compound	space group	system	method	static dielectric constant
Cu2ZnSiS4	Pc	+1.5% biaxial strain in the (001) plane, other dimensions held	PBEsol	10